| Formula | Case | Method | WF [eV] |
|---|---|---|---|
| NiNbAs | (100) thin film, ca. 9 Å thick, outermost arsenic exchanged for germanium | MS1 | 4.7 |